Calculated properties

HSE06 ΔSCF on r2SCAN+rVV10 geometries run on (0001)-oriented wurtzite-phase ZnO, surface-hydroxylated to 5.6 bridging OH groups/nm², surface Zn atom (bonded to 3 O, and to C of the adsorbate; 1.1 Å below the adsorbate-free surface's top heavy atom) beside intact adsorbed CO, adsorbed at an areal density of 0.92/nm² (remark: the slab has an unscreened polarization field; the slab's own field lowers the top's lines by roughly 0.2 eV against the substrate's; a bond of the surface opens) finished: core-level Zn 2p3/2 binding-energy shift (relative to the substrate's own line) = 0.09 eV
r2SCAN run on amorphous form of Ga2O3, O atom (bonded to 3 Ga; 3.21 Å from the defect) at an O vacancy with one H 3.0 Å away (charge -1; as H on metal; the missing O was bonded to 3 Ga; the metals nearest to the vacant site are Ga at 1.0 Å, Ga at 1.8 Å, Ga at 2.5 Å, Ga at 3.0 Å and Ga at 3.2 Å) (remark: such values missed their lab check; a learned potential made the glass; metals trap two of the electrons; includes a lasting rearrangement of the glass) finished: quadrupole coupling C_Q of ¹⁷O = 6.89 MHz, field-gradient asymmetry η = 0.28
r2SCAN+rVV10 run on OH-terminated amorphous InGaZnO4 (6.9 OH nm⁻²), band of the antisymmetric Si-Cl stretch of Cl bonded to Si (3 modes per cell) at the reacting site after the step O-H* + Si2Cl6 → O-Si(SiCl3)Cl2* + HCl (SiCl3 = trichlorosilyl), supercell cross-section 1.2 nm² (remark: not checked against measurements; one small patch, and a learned potential made the glass; the product may have lower forms) finished: infrared intensity (per cell, field normal to the surface) = 21 km/mol
optB86b-vdW on r2SCAN geometries run on W in Pm-3n, dissolved Cr (remark: the same calculation in r2SCAN missed its lab check on differences between solutes) finished: equilibrium activation energy of diffusion by vacancies, from its most stable site = 6.24 eV
LDA run on perovskite-type SrHfO3 incorporating 1 In on the Hf sublattice and 1 H in the interstices per 8 formula units, lowest-energy configuration found, zero stress, space group P1, pseudocubic axes a ≤ b ≤ c, single-domain response at 0 K and constant strain (remark: the same calculation in r2SCAN+rVV10 missed its lab check) finished: mean static permittivity = 25.5, static permittivity along a = 22.8, static permittivity along b = 24.2, static permittivity along c = 29.5
HSE06 run on alpha-quartz SiO2 in P3221, Sn on Si's site next to interstitial Cu, charge 0, spin 1/2, about C1 symmetry, nucleus: Sn with 4 O at 1.96 to 2.11 Å, part of the defect and with the most spin (remark: this charge is never the stable one; the isotropic part lacks core polarization) finished: isotropic ¹¹⁹Sn hyperfine coupling a = -15468 MHz, axial ¹¹⁹Sn hyperfine coupling b (A∥ = a + 2b) = -208 MHz
r2SCAN run on amorphous In-Zn oxide (In:Zn = 5:1), O atom (bonded to 3 In; to 4 In without the defect; 2.29 Å from the defect) at an O vacancy (charge +2; the missing O was bonded to 4 In; nearest metals In at 2.4 Å, In at 2.4 Å, In at 2.6 Å, In at 2.7 Å and In at 3.6 Å) (remark: such values missed their lab check; a learned potential made the glass) finished: quadrupole coupling C_Q of ¹⁷O = 5.89 MHz, field-gradient asymmetry η = 0.56
r2SCAN+rVV10 run on bare monoclinic-phase HfO2 (-111) substrate, Cl atom (bonded to Cl) of intact adsorbed Cl2, adsorbed at an areal density of 0.76/nm² (remark: at best metastable, as a reacted form is lower) finished: bond length Cl-Cl = 2.06 Å, height above the adsorbate-free surface's top heavy atom = 2.1 Å